When the gas-phase dissociative electron attachment e⁻ + Hthd → (CH3)3CCCHC(O)C(CH3)3 + OH⁻ (parent molecule: 2,2,6,6-tetramethyl-3,5-heptanedione (enol)) is calculated with r²SCAN-D4//ωB97X-D3(BJ) (remark: not checked against measurements), the thermochemical reaction threshold ΔE(0 K) is 3.40 eV.
When the gas-phase ion-pair formation e⁻ + WO2(OiPr)2 → WO2(OiPr)⁻ + OiPr⁺ (rearranged) + e⁻ is calculated with ωB97M-V//ωB97X-D3(BJ) (remark: not checked against measurements), the thermochemical reaction threshold ΔE(0 K) is 8.20 eV.